Q: What does PBEsol + harmonic transition-state theory on rescaled r2SCAN geometries and vibrations give for migration of the Cl interstitial in IrSi (space group Pnma) (in the fastest direction, along [010], under 1 bar of Cl2, as if the solution stayed dilute and no compound formed) (remark: not checked against measurements; the small cell strains the interstitial, raising its energy; the small cell strains the saddle, raising its energy)?
A: The log10 permeability in atoms/(m·s) at 100 °C is -57.4, the log10 permeability in atoms/(m·s) at 400 °C is -24.2 and the log10 permeability in atoms/(m·s) at 800 °C is -8.8.

Q: What does PBEsol + harmonic transition-state theory on rescaled r2SCAN geometries and vibrations give for migration of the I interstitial in W (space group Pm-3n) (under 1 bar each of HI and H2, as if the solution stayed dilute and no compound formed) (remark: not checked against measurements; the small cell strains the interstitial, raising its energy; the small cell strains the saddle, raising its energy)?
A: The log10 permeability in atoms/(m·s) at 100 °C is -146.6, the log10 permeability in atoms/(m·s) at 400 °C is -73.9 and the log10 permeability in atoms/(m·s) at 800 °C is -40.2.

Task: estimate the r2SCAN+rVV10 + harmonic transition-state theory on rescaled r2SCAN geometries and vibrations result for He migration by the interstitial mechanism in Ni2Si (space group Pnma) (in the fastest direction, along [010], under 1 bar of He, as if the solution stayed dilute and no compound formed) (remark: not checked against measurements; an unconverged hop may be higher).
Answer: log10 permeability in atoms/(m·s) at 100 °C -55.0, log10 permeability in atoms/(m·s) at 400 °C -23.3 and log10 permeability in atoms/(m·s) at 800 °C -8.6